tetraarsenic trisulfide in P2₁/m, scheme: MBD, parts: molecules by HSE06 without dispersion (on r²SCAN+rVV10's structures) -> lattice energy E_latt at the HSE06 level with no dispersion term 0.1 kJ/mol